Simulation summary

GGA-PBEsol run on K2LiAgTiS4 in P1 finished: excess enthalpy over a mechanical mixture of P1 K2Ag2TiS4 and P1 K2Li2TiS4 = 2.423 meV per atom